Simulation summary

Y4CS3 (I4/mmm) was studied in GGA-PBEsol, where its formation energy equals -1.75 eV atom⁻¹.

Within PBEsol+D3, Rb3LuBrCl5 (P1) (remark: doubtful: it includes the strain energy of another functional's geometry) is found to have a formation energy of -2.24 eV atom⁻¹.